Calculated properties

With DFT-PBEsol, we obtain for the Zr-In compound ZrIn₂ in I4₁/amd, #141 a V/N of 21.6 Å^3/atom.
Calculations on half-Heusler TaIrGe with DFT-PBEsol yield a V/N of 17.7 Å^3/atom.